HSE06 gives a neutral N interstitial defect (N_i) in monoclinic Cr5S8 (#12) (26-atom cell, Cr-rich) (remark: not the ground state; doubtful: it includes the strain energy of another functional's geometry) a formation enthalpy of 2.25 eV.
PBEsol gives a neutral Y vacancy (V_Y) in tetragonal GaCo2Y2 (#127) (30-atom cell) (remark: doubtful: it relaxed to a cell whose proportions differ from the given one's by over 8%) an electronic density of states near the Fermi level (within about 0.4 eV) of 1.015 states/eV per atom, a spin polarization near E_F of -21.82 %, a net spin magnetisation per cell of 5.628 μB and a largest atomic spin magnetic moment of 0.806 μB.
LDA gives a neutral Sb vacancy (V_Sb) (site 1 of 4) in monoclinic AlIn2PSb2 (#8) (36-atom cell, from the pure elements) (remark: doubtful: it includes the strain energy of another functional's geometry) a formation enthalpy of 2.37 eV.
PBEsol gives a (11-20)-oriented trigonal ZnHgSeTe surface (#156) (6.4 Å film) a surface energy of 0.19 J m-2.
PBEsol predicts that orthorhombic Hg2Cd3Te5 (#44) (remark: without LO-TO splitting) has a highest optical phonon frequency at Γ of 150 cm⁻¹.
r2SCAN gives half-Heusler BiNiGd a largest atomic spin magnetic moment of 6.836 μB.
r2SCAN gives Ag replacing Ir (Ag_Ir) in hexagonal Ga2ZnIr3Mg3 (#189) (1 in 9) a ΔE_sub of 1.14 eV.
r2SCAN+rVV10 gives a (100)-oriented monoclinic CrInScF6 surface (#5) (5.8 Å film) an electron affinity (EA) of 2.51 eV.
r2SCAN+D3(BJ) gives Cd replacing Ge (Cd_Ge) in kesterite-type ZnCu2GeS4 (1 in 4) (remark: doubtful: the moment doesn't fit the electron count, so bands are partly filled on this k-mesh) a net spin magnetisation per cell of 0.592 μB and a largest atomic spin magnetic moment of 0.043 μB.
HSE06 gives the (11-20) surface of SrNiAl2 (R3m) (8.4 Å film) an electron work function of 3.47 eV.
PBEsol predicts that La replacing Ba (La_Ba) in rhombohedral Zn2SrBa (#160) (1 in 7) has an electronic density of states near the Fermi level (within about 0.4 eV) of 0.987 states/eV per atom.
LDA gives a neutral N vacancy (V_N) (next to 3 Al and 1 In) in trigonal Al2InScN4 (#156) (32-atom cell, from the pure elements) (remark: doubtful: it includes the strain energy of another functional's geometry) a formation enthalpy of 5.10 eV.
HSE06 predicts that a neutral Ir vacancy (V_Ir) in hexagonal Sn3RhIr2Mg3 (#189) (27-atom cell, from the pure elements) (remark: doubtful: it includes the strain energy of another functional's geometry) has a formation enthalpy of 1.58 eV.
mBEEF gives tetragonal Mo2PbCaO8 (#82) a hole effective mass m_h* harmonically averaged over directions of 2.139 m₀ and an energy of mixing ΔE_mix (reference states: CaMoO4 and PbMoO4, both in space group I41/a) of 8.496 meV atom⁻¹.
mBEEF predicts that Ge replacing vanadium (Ge_V) in CsCl-type RuV (12.5% Ge) has an electronic density of states near the Fermi level (within about 0.4 eV) of 1.241 states/eV per atom.
HSE06 predicts that Ge replacing Ga (Ge_Ga) in tetragonal Ga2PdRhLa (#119) (1 in 10) has an electronic density of states near the Fermi level (within about 0.4 eV) of 0.457 states/eV per atom.
SOGGA gives rhombohedral Al2PtSr (#166) (remark: doubtful: it includes the strain energy of another functional's geometry) a formation enthalpy of -0.64 eV/atom.
mBJ gives orthorhombic Al6RuFe (#31) a 50th-percentile optical transition energy of 2.737 eV.
N12 gives a (100)-oriented film of Ni2Co3Fe2 (about 8 Å thick (on the ordered crystal's own axes), with Cu for the outermost Fe) an electron work function of 4.14 eV.
HSEsol gives a neutral Pb antisite on the Sn site (Pb_Sn) in a sheet of SnPbSe2 (36-atom cell) a computed largest energy gap near the Fermi level of 1.221 eV and a computed HOMO-LUMO energy gap ΔE_HL of 1.221 eV.
SOGGA predicts that the (110) surface of RhPt2Ni2Al5 (P4/mmm) (8.3 Å film) has an electron work function of 4.82 eV.
revM11 gives As replacing Se (As_Se) (site 1 of 3) in orthorhombic W2SSe3 (#25) (1 in 12) (remark: doubtful) a net spin magnetisation per cell of 0.500 μB and a largest atomic spin magnetic moment of 0.121 μB.
PBEsol predicts that In substituting for Pb in SrPbHf2O6 (Amm2) (1 in 4) has a net spin magnetisation per cell of 1 μB and a largest atomic spin magnetic moment of 0.203 μB.
TASK predicts that rhombohedral NiPtHf2Si2 (#160) has a hole effective mass m_h* harmonically averaged over directions of 0.553 m₀.